Calculations on Sc<sub>2</sub>CdS<sub>4</sub> in Fd-3m with an optimally tuned hybrid (PBE-based, with a spin-orbit correction) yield a theoretical band gap indirectness (E<sub>dir</sub> − E<sub>g</sub>) from the optimally tuned hybrid of 0.00 eV.
Calculations on KSr4GaAs2Te3 in P42/m with r2SCAN+rVV10 yield a volume of 34.0 Å³ per atom.
Calculations on the (100) surface plane of lithium gallium selenide (LiGaSe<sub>2</sub>) in P-4m2 with r2SCAN+rVV10 yield a surface formation energy of 0.68 J/m^2.
Calculations on SnPtHf in F-43m with the study of doping limits (r2SCAN+rVV10, against HSE06's band edges) yield a p-type doping limit above the VBM of -0.74 eV and an n-type doping limit below the conduction band minimum of -0.42 eV.
Calculations on Ti<sub>4</sub>Sb<sub>2</sub>S<sub>11</sub> in P3 with QSGW yield a theoretical band-gap energy of 0.24 eV.
With r²SCAN, we obtain for barium metasilicate (BaSiO<sub>3</sub>) in P6<sub>3</sub>/mmc a mass density of 5.49 g cm⁻³, a formation energy ΔE<sub>cp</sub> relative to the most competing phases of 191 meV per atom and an atomization energy per atom of 6.10 eV per atom. Experimentally, BaSiO3 (P212121) has a density of 4.4 g/cm³ (given as specific gravity).
With r²SCAN, we obtain for Pt<sub>24</sub>OsCo<sub>7</sub> in Pm-3m a mass density of 18.82 g cm⁻³, a formation energy ΔE<sub>cp</sub> relative to the most competing phases of 14 meV per atom, an atomization energy per atom of 5.65 eV per atom and a density of states at the Fermi level of 0.74 per eV per atom.
Calculations on Ba2CeN2 in C2/m with r2SCAN+rVV10 yield a magnetic moment of 0.00 μB per atom.
With r²SCAN, we obtain for Zn<sub>4</sub>Sc<sub>3</sub>Li in I4<sub>1</sub>/amd (no spin) a mass density of 4.78 g cm⁻³, an atomization energy per atom of 2.77 eV per atom and a density of states at the Fermi level of 0.636 per eV per atom.
Calculations on the (110) CuGa<sub>2</sub>O<sub>6</sub>P surface in C2 with r²SCAN yield a surface formation energy of 0.95 J/m^2.
Calculations on Mo<sub>8</sub>IrSc<sub>7</sub>O<sub>32</sub> in C2/m with r2SCAN+U yield a G-modulus of 96 GPa and a modulus of elasticity of 251 GPa.
With r²SCAN, we obtain for the (010) surface of OsZnSi in Fdd2 a surface formation energy of 1.91 J/m^2.
With GGA-PBEsol, we obtain for VHfSi in Pnma a B<sub>0</sub> of 175 GPa.
Calculations on the (120) surface of TaWCoNiB2 in Pmn21 (no spin) with r²SCAN yield an E<sub>vac</sub> − E<sub>F</sub> of 4.81 eV.
Calculations on ReTl<sub>7</sub>P<sub>8</sub>O<sub>16</sub>F<sub>16</sub> in C2/m with r2SCAN+rVV10 yield a mass density of 5.18 g cm⁻³, a formation energy ΔE<sub>cp</sub> relative to the most competing phases of 168 meV per atom and an atomization energy per atom of 4.49 eV per atom.
With r²SCAN, we obtain for AlMnZr in Cmcm a B<sub>0</sub> of 103 GPa.
Calculations on the (221) PdRb<sub>2</sub>Cs<sub>2</sub>Te<sub>2</sub>Cl<sub>2</sub> surface in Cmmm with r2SCAN+rVV10 yield an ionization energy of 3.67 eV.
Calculations on Be<sub>4</sub>ZnS<sub>5</sub> in P2<sub>1</sub> with r²SCAN yield a formation energy from the elements of -1.16 eV per atom.
With r2SCAN+rVV10, we obtain for BN<sub>2</sub>S<sub>2</sub>OF<sub>7</sub> in P2<sub>1</sub>/m a B<sub>0</sub> of 15 GPa.
With r2SCAN+rVV10, we obtain for the (130) surface of Ge3AsTe4 in Imm2 a surface formation energy of 0.28 J/m^2.
With r²SCAN, we obtain for Sc<sub>3</sub>Ag<sub>4</sub>LuS<sub>8</sub> in P3m1 a volume of 21.3 Å³ per atom.
Calculations on the (100) Mo<sub>4</sub>Nb<sub>7</sub>BiO<sub>32</sub> surface in P1 with r²SCAN (remark: may be polar) yield a surface formation energy of 0.68 J/m^2.
Calculations on tetragonal AlInRhZr₇ in P4/mmm with r²SCAN yield a magnetic moment of 0.00 μB per atom.
Calculations on the (10-11) Bi<sub>4</sub>Pb<sub>3</sub>Pd<sub>3</sub> surface in R-3 with r2SCAN+rVV10 yield a surface formation energy of 0.60 J/m^2.